- a-InGaZnO (In:Ga:Zn = 2:3:1), O atom (bonded to 2 Ga and 1 Zn; 3.23 Å from the defect) at interstitial H (charge -1; as a hydroxyl; nearest metals Ga at 2.3 Å, Ga at 2.4 Å, Ga at 2.5 Å, In at 2.5 Å and In at 2.8 Å): HSE06 on r2SCAN geometries (remark: such values missed their lab check; a learned potential made the glass; it may ionize in a larger cell; metals trap two of the electrons, and in HSE06 such forms are almost never as stable as charge +1) oxygen-17 quadrupolar coupling C_Q 5.61 MHz
- amorphous In-Zn mixed oxide with a molar In-to-Zn ratio of 1:1, O atom (bonded to 3 In and 1 Zn at 1.90 to 2.21 Å), defect-free, quenched sample 4: HSE06 on r2SCAN geometries (remark: such values missed their lab check; a learned potential made the glass) oxygen-17 quadrupolar coupling C_Q -1.61 MHz
- amorphous InGaZnO4 of low density (5.53 g/cm³), O atom (bonded to 1 In and 3 Zn at 1.98 to 2.05 Å), defect-free, quenched sample 8: DFT (r2SCAN) (remark: such values missed their lab check; a learned potential made the glass; the sign means little, as η is near 1) oxygen-17 quadrupolar coupling C_Q 3.05 MHz, ηQ 0.99
- the reaction O2* → 2 O* on Ru(0001) precovered with 1.3 chd per nm², 1.59 nm² cell, chd: 1,3-cyclohexadiene: r2SCAN+rVV10//rev-vdW-DF2 (remark: the same calculation in rev-vdW-DF2 missed its lab check on clean surfaces' barriers; an adsorbed state may be short-lived; the search may have missed a lower arrangement of the layer; the saddle is mainly another motion than the bond's breaking) ETS − EIS, with the adsorbed reactant as initial state 0.01 eV